Si(110) surface with H termination, reaction H* + H* → H2(g) (recombinative desorption) at two top atoms that surface each other across a trough (Si-H and Si-H), A = 1.25 nm² per surface cell; r2SCAN+rVV10 (remark: this method missed its lab check on barriers); reaction barrier: 2.37 eV; reverse activation barrier measured from the adsorbed final state: 0.11 eV
SiO2(101) (α-cristobalite) with a surface hydroxyl density of 4.9 nm⁻² in the form of single silanols, etch step (*O)SiF3 + HF(g) → *OH + SiF4(g) (HF breaking the last Si-O back bond, with a neighbouring group of the surface as the proton's relay; once the site has reacted with 2 HF), surface area of 1.63 nm² per cell; ωB97M-V//r2SCAN+rVV10 with a CCSD(T) cluster correction (remark: r2SCAN+rVV10 missed its lab check on barriers); activation energy Ea, referenced to the adsorbed state: 1.87 eV; apparent activation barrier relative to the separated reactants: 1.26 eV; reverse reaction barrier with the products still adsorbed: 1.67 eV